First-principles data

1. gas-phase reaction Al(CH3CH(CH3)O)(CH3)2 + Si(O)(OSiH3)2 → Al(OSi(CH3)(OSiH3)2)(CH3CH(CH3)O)(CH3), second reactant: a molecular model of a silanone, which is an Si=O; surface modeled: silica: ωB97X-D3(BJ) (remark: the new group bends back onto the metal, which a surface may not allow) partial charge on the product's aluminum atom (Hirshfeld scheme) 0.58 e, Hirshfeld charge q(Si) at the product's reaction site 0.55 e
2. gas-phase reaction Al(CH3CH(CH3)O)(CH3)2 + cyclo[OSiH2OSiH2OSiH2] → Al(OSiH2OSiH2OSiH2CH3)(CH3CH(CH3)O)(CH3), second reactant: a molecular model of a siloxane ring of three Si; surface modeled: silica: ωB97X-D3(BJ) (remark: the new group bends back onto the metal, which a surface may not allow) partial charge on the product's aluminum atom (Hirshfeld scheme) 0.53 e, Hirshfeld charge q(Si) at the product's reaction site 0.42 e
3. the gas-phase insertion Al(CH3CH(CH3)O)(CH3)2 + SiCl2 → Al(CH3CH(CH3)O)(SiCl2CH3)(CH3): ωB97X-D3(BJ) partial charge on the product's aluminum atom (Hirshfeld scheme) 0.52 e, partial charge on the product's silicon atom (Hirshfeld scheme) 0.21 e
4. insertion reaction AlCl3 + SiH2 → Al(SiH2Cl)Cl2 in the gas phase: ωB97X-D3(BJ) partial charge on the product's aluminum atom (Hirshfeld scheme) 0.45 e, partial charge on the product's silicon atom (Hirshfeld scheme) 0.19 e
5. the gas-phase insertion Al(CH3)2Cl + SiH2 → Al(SiH2CH3)(CH3)Cl: ωB97X-D3(BJ) partial charge on the product's aluminum atom (Hirshfeld scheme) 0.47 e, partial charge on the product's silicon atom (Hirshfeld scheme) 0.15 e
6. insertion reaction AlH(CH3)2 + SiCl2 → AlH(SiCl2CH3)(CH3) in the gas phase: ωB97X-D3(BJ) partial charge on the product's aluminum atom (Hirshfeld scheme) 0.46 e, partial charge on the product's silicon atom (Hirshfeld scheme) 0.21 e